compound; case; functional; Ga-N Wiberg bond order (bond to the leaving group); intrinsic atomic orbital charge on the central Ga [e]; intrinsic atomic orbital charge on the leaving N [e]
TS2 structure on the Ga–N cleavage pathway of Ga(NH2)2(NH3)-NHGa(NH2)2(NH3) (a molecular model of GaN) reacting with H3PO4 in water; "3 further explicit waters, etchant at 1 mol/L, a path on which the metal first binds the new group; at this point: Ga-N breaks"; ωB97M-V/SMD//B3LYP-D4; 0.09; 1.26; -1.00
third transition state for cleavage of the Ga–N bond in the GaN cluster model GaCl2(H2O)-NHGa(OH)2(H2O) by HF2⁻ in aqueous solution; "3 further explicit waters, etchant at 1 mol/L, a path on which the metal first binds the new group; at this point: Ga-N breaks"; ωB97M-V/SMD//B3LYP-D4; 0.07; 1.12; -1.01